Crystal; Space group; observed; Functional; Result
ordered Cd0.75Hg0.25Te; Pm; Cd0.75Hg0.25Te (alloy, F-43m): optical gap 1.03 eV (film, electrodeposited, annealed at 300 C, optical absorption); HSE06 hybrid DFT; calculated E_g 1.05 eV
Ca2CuSi; Fm-3m; -; DFT (PBEsol); formation energy per atom -0.23 eV/atom
HfSnGe2O8; Cm; -; DFT (PBEsol); formation energy per atom -2.11 eV/atom
CaZn2Al; R-3m; -; DFT (PBEsol); "min. optical phonon freq. at Γ (imag. as negative) 83.58 1/cm; e-ph resistivity at room temperature (I ∥ ab) 16.30 uOhm cm; ρ_ph(300 K) along c 36.17 uOhm cm; electron-phonon mass enhancement parameter λ 0.633; mean free path l_e of conduction electrons at room temperature 5.941 nm"